transition-state theory on rev-vdW-DF2//r²SCAN+rVV10 gives the reaction O-[C3H9Si]* + InCp → O-In* + [C3H9Si]C5H5 (InCp = (cyclopentadienyl)indium) at a full inhibitor layer of (dimethylamino)trimethylsilane (bound by SiMe3(NMe2) + H* → SiC3H9* + C2H7N; 2.5 per nm²), less one molecule per cell, on amorphous HfO2 with 6.7 OH per nm² (1.19 nm² cell, gas at 10 Pa) (remark: not checked against measurements; one patch of a glass that a learned potential made; with estimated vibrations) a lg(r_net / s⁻¹) per site, competing pathways excluded, T = 150 °C of -22.8, a lg(r_net / s⁻¹) per site, competing pathways excluded, T = 250 °C of -18.3 and a lg(r_net / s⁻¹) per site, competing pathways excluded, T = 350 °C of -15.3. rev-vdW-DF2//r²SCAN+rVV10 gives the reaction Hf(NMe2)4 → C8H23HfN4* + H* (by C-H scission; Hf(NMe2)4 = tetrakis(dimethylamido)hafnium) at a full inhibitor layer of (tert-butyl)(dimethylamino)dimethylsilane (bound by SiMe2(tBu)(NMe2) → SiC8H20N* + ½ H2; 2.0 per nm²) on clean W(110) surface (1.48 nm² cell) (remark: not checked against measurements; the inhibitors move aside, over an unknown barrier) a saddle-point energy relative to the isolated reactants of 1.94 eV, a barrier height measured from the adsorbed state of 2.57 eV and a change in transition-state energy due to the inhibitor (inhibited − uninhibited, most favorable site on each) of 4.98 eV. ωB97M-V//r²SCAN+rVV10 predicts that the reaction O-H* + MoO2Cl2 → O-MoO2Cl* + HCl at a full inhibitor layer of benzoic acid (bound by PhCOOH + OH* → C7H5O2* + H2O; 3.4 per nm²) on a-SiO2 slab with 4.1 surface OH per nm² (1.45 nm² cell) (remark: not checked against measurements; one patch of a glass that a learned potential made; the slab has a lower form) has a saddle-point energy relative to the isolated reactants of 1.04 eV, a barrier height measured from the adsorbed state of 1.58 eV, an energy change of reaction from isolated reactants to adsorbed products of 0.86 eV and a ΔE, separated reactants → separated products of 0.61 eV. r²SCAN+rVV10 predicts that HfI4 adsorbed on a full inhibitor layer of bis(dimethylamino)dimethylsilane (bound by SiMe2(NMe2)2 → SiC6H17N2* + ½ H2; 1.9 per nm²), less one molecule per cell, on clean Ru(0001) surface (1.57 nm² cell) (remark: not checked against measurements) has a molecular adsorption energy, E(surface + molecule) − E(surface) − E(molecule) of -4.43 eV. r²SCAN+rVV10 predicts that the reaction [CH3O]* + Mo(cht)(CO)3 → [CH3O]Mo(cht)(CO)2* + CO (Mo(cht)(CO)3 = tricarbonyl(cycloheptatriene)molybdenum) at a full inhibitor layer of trimethoxy(propyl)silane (bound by Si(nPr)(OMe)3 → SiC5H13O2* + CH3O*; 1.7 per nm²), less one molecule per cell, on clean TiN(100) (1.78 nm² cell) (remark: a spectator ligand has slipped on or left its metal; an unconfirmed saddle) has an interatomic distance between the reacting molybdenum and oxygen atoms at the transition state of 3.11 angstrom and an interatomic distance between the reacting molybdenum and carbon atoms at the transition state of 2.37 angstrom. transition-state theory on r²SCAN+rVV10 gives the reaction MoCl5 → MoCl5* (between the inhibitors) at a full inhibitor layer of aniline (bound by aniline → C6H6N* + ½ H2; 3.7 per nm²) on clean Cu(110) surface (1.08 nm² cell, gas at 10 Pa) (remark: not checked against measurements; each molecule is taken to wait as the bound ion; from a constrained structure, not a true saddle; the adsorbed precursor is ionized, so this holds only at about one per cell; the product can fall back, so it assumes a further step that takes 1 s; the top may be a constrained point on the way into the layer; with estimated vibrations) a lg(r_net / s⁻¹) per site, competing pathways excluded, T = 250 °C of 1.8, a lg(r_net / s⁻¹) per site, competing pathways excluded, T = 400 °C of -1.1 and a lg(r_net / s⁻¹) per site, competing pathways excluded, T = 550 °C of -3.5.